{"formula": "α-cristobalite SiO2(101) with 4.9 Q³ silanols/nm²", "case": "C atom (bonded to 3 H and O; one of 3 alike) of intact adsorbed Al(OMe)3, coverage 0.61 per nm²", "xc": "HSE06 ΔSCF on r2SCAN+rVV10 geometries", "remark": "its lab check passed, but had no case like this", "C 1s core ionization energy (relative to the vacuum level of the surface with no adsorbate, calibrated using one experimental peak) [eV]": 291.81}
{"formula": "clean (0001) surface of ruthenium", "case": "C atom (in C13H17HfO; bonded to H, 2 C and Hf, and to Ru of the surface; one of 2 alike) of reacted Hf(MeCp)2Me(OMe) (split into C13H17HfO (on Ru) and CH3 (on Ru)), coverage 0.63 per nm²", "xc": "PBEsol ΔSCF on r2SCAN+rVV10 geometries", "remark": "its lab check passed, but had no case like this; other products may be lower", "binding energy of the C 1s photoemission line (zero at the Fermi level, calibrated using one measured line) [eV]": 284.56}
{"formula": "hydroxyl-covered monoclinic HfO2(-111) with OH densities of 2.3 nm⁻² (terminal) and 2.3 nm⁻² (bridging)", "case": "C atom (bonded to 3 C and Ru; one of 2 alike) of intact adsorbed tricarbonyl(2,3-dimethylbutadiene)ruthenium, coverage 0.76 per nm²", "xc": "r2SCAN ΔSCF on r2SCAN+rVV10 geometries", "remark": "its lab check passed, but had no case like this", "C 1s core ionization energy (relative to the vacuum level of the surface with no adsorbate, calibrated using one experimental peak) [eV]": 290.89}